Calculated properties

* polar orthorhombic (Pca21) HfO2 with Sn on 3.12% of the cation sites and uncompensated vacancies on 1.56% of the O sites, stress-free, one quasi-random Hf31SnO63 cell, uniform polarization reversal with the polar and spacer layers swapping roles: r2SCAN (remark: the same calculation in r2SCAN+rVV10 missed its lab check; another path to the same state is lower; real films switch at far lower fields) intrinsic coercive field from the maximum slope of the switching path, forward 15.6 MV/cm, intrinsic coercive field from the maximum slope of the switching path, backward 16.5 MV/cm
* bulk InF3 crystal (R-3c), etch reaction InF3(s) + 3 Hhfac(g) → In(hfac)3(g) + 3 HF(g): RPBE//r2SCAN+rVV10 (remark: only r2SCAN+rVV10 has a lab check's verdict) overall reaction energy, normalised to the number of atoms removed 1.07 eV
* bare W(110), Mo(C6H6)2 adsorbed on a full inhibitor layer of aniline (bound by aniline → C6H6N* + ½ H2; 2.0 per nm²), 1.48 nm² cell: rev-vdW-DF2//r2SCAN+rVV10 (remark: not checked against measurements; a structure isn't fully relaxed) molecular adsorption energy (negative if bound) -0.79 eV
* amorphous oxide with a metal composition of In:Ga:Zn = 1:1:2, O atom (bonded to 2 In and 2 Zn; 3.17 Å from the defect) at an O vacancy holding two H (charge 0; as two H on metals; the missing O was bonded to 1 In, 1 Ga and 2 Zn; nearest metals In at 1.9 Å, Zn at 2.4 Å, Zn at 2.4 Å, Ga at 2.7 Å and Zn at 3.4 Å): HSE06 on r2SCAN geometries (remark: such values missed their lab check; a learned potential made the glass; includes a lasting rearrangement of the glass) ¹⁷O C_Q -3.10 MHz
* fluorinated MgO(111), with 13.1 bridging F per nm², recoil ejection of F from the surface, F recoil perpendicular to and away from the surface, outermost site, 3 F–Mg surface bonds, cell area 0.91 nm², 0 K: r2SCAN mean length of its F-Mg bonds to the surface (before the kick) 1.96 Å, q_Bader of the kicked F (before the kick) -0.86 e, pre-recoil average Bader net charge of the magnesium atoms bonded to it 1.68 e
* oxygen interstitial (O_i) in a-In-Ga-Zn-O with In:Ga:Zn = 2:3:1, site relaxing to an O–O peroxide dimer in the 0 charge state, with neighbors Ga at 1.97 Å and In at 2.33 and 2.58 Å on one end, In at 2.29 and 2.43 Å on the other: r2SCAN (remark: a learned potential made the glass; not checked against measurements, and a related check on crystals missed; the RPA puts such levels lower in energy; one site in one model) E_CBM - E(2-/0) 1.07 eV
* a-GaZnO (Ga:Zn = 1:5), Ga atom (bonded to 4 O; 3.97 Å from the defect) at interstitial H (charge +1; as a hydroxyl; nearest metals Zn at 2.4 Å, Zn at 2.5 Å, Zn at 2.5 Å, Zn at 2.6 Å and Zn at 2.6 Å): HSE06 on r2SCAN geometries (remark: such values missed their lab check; a learned potential made the glass) C_Q(⁷¹Ga) -12.7 MHz
* gaseous IrCp(CO)(PF3), name: carbonyl(cyclopentadienyl)(trifluorophosphine)iridium: ωB97X-D3(BJ) net Hirshfeld charge on the Ir atom -0.03 e, sum of Hirshfeld atomic charges over the C5H5 ligand 0.07 e, charge on the carbonyl ligand from Hirshfeld population analysis -0.05 e, Hirshfeld charge on the PF3 ligand 0.01 e
* Ga2O3 (amorphous), Ga atom (neighbours O at 1.84, 1.85, 1.87 and 1.89 Å; nearest metal Ga at 2.93 Å; 4.32 Å from the defect) at an O vacancy (charge +1; the missing O was bonded to 3 Ga; nearest metals Ga at 1.7 Å, Ga at 2.1 Å, Ga at 2.4 Å, Ga at 3.2 Å and Ga at 3.4 Å): LAK on r2SCAN geometries (remark: a learned potential made the glass; this form is never the stable one in HSE06) Ns↑ − Ns↓ in the atom's PAW sphere 0.003 electrons, atomic p spin population (PAW sphere) 0.002 electrons, net spin of d character in the atom's projector augmented-wave sphere 0.000 electrons
* a-GaZnO (Ga:Zn = 1:1), O atom (bonded to 1 Ga and 3 Zn; to 1 Ga and 2 Zn without the defect; 2.68 Å from the defect) at an O vacancy holding one H (charge -1; as H on metal; the missing O was bonded to 2 Ga and 1 Zn; nearest metals Ga at 1.9 Å, Zn at 1.9 Å, Ga at 2.4 Å, Zn at 3.2 Å and Ga at 3.3 Å): r2SCAN (remark: not checked against measurements; a learned potential made the glass; metals trap two of the electrons, and in HSE06 such forms are almost never as stable as charge +1; without the cell's charged background, about 0.2 eV higher per unit of positive charge; with the core hole its sign may differ) initial-state ΔBE(O 1s) vs. the O mean in the defect-free film -0.24 eV, initial-state ΔBE(O 1s) vs. the same atom without the defect 0.04 eV
* Ge, magnesium substitutional (MgGe), minimum-energy configuration at every charge state: r2SCAN algebraically smallest eigenvalue of Pij, the elastic dipole tensor, in the -1 charge state with EF at the valence-band edge (positive if the crystal expands) 0.3 eV, median eigenvalue of Pij for q = -1 and EF = Ev (positive = lattice expansion) 7.2 eV, maximum principal elastic dipole, charge -1, EF − E_VBM = 0 (positive for expansion) 7.2 eV
* a-InZnO (In:Zn = 1:5), O atom (bonded to 1 In and 3 Zn at 1.96 to 2.14 Å), sample 1, generated by quenching, no defect introduced: r2SCAN with semicore states (remark: such values missed their lab check; a learned potential made the glass) ¹⁷O C_Q -2.02 MHz
* gas-phase reaction Ta(CF3)Cl4 → Ta(CF3)Cl3 + Cl: r2SCAN-D4//PBE0-D3(BJ) bond dissociation energy at 298 K (as an enthalpy) 376.1 kJ mol⁻¹
* alpha-Al2O3 (No. 167), substitutional manganese impurity at the aluminum site (MnAl), orientation-averaged, defect charge -1, spin moment 5 μB, neglecting scattering by free electrons and holes: r2SCAN + T-matrix and Boltzmann transport (remark: this method missed its lab check on dopants that give free carriers; the defect's scattering is probably a little low; leaves out scattering by the defect's spin or reorientation) defect density threshold for 10% suppression of κph at T = 300 K 4.2e+19 per cm³, defect density threshold for 50% suppression of κph at T = 300 K 8.9e+20 per cm³
* baddeleyite-type HfO2, substitutional tellurium impurity at the oxygen site (TeO), minimum-energy configuration at every charge state: DD-r2SCAN (remark: the supercell may bias an open shell's anisotropy; not checked against measurements) algebraically smallest eigenvalue of Pij, the elastic dipole tensor, in the -1 charge state with EF at the valence-band edge (positive if the crystal expands) 11.6 eV, median eigenvalue of Pij for q = -1 and EF = Ev (positive = lattice expansion) 22.2 eV, maximum principal elastic dipole, charge -1, EF − E_VBM = 0 (positive for expansion) 41.1 eV
* beryllium–rhenium neutral-atom pair in isolation, lowest state found, E(AB) − E(A) − E(B): scalar-relativistic LDA (remark: not checked against measurements) energy relative to the separated atoms at R = 0.15 Å 8808.2 eV, energy relative to the separated atoms at R = 0.2 Å 4852.0 eV, energy relative to the separated atoms at R = 0.25 Å 2948.7 eV, energy relative to the separated atoms at R = 0.3 Å 1925.3 eV, energy relative to the separated atoms at R = 0.35 Å 1311.3 eV, energy relative to the separated atoms at R = 0.4 Å 915.7 eV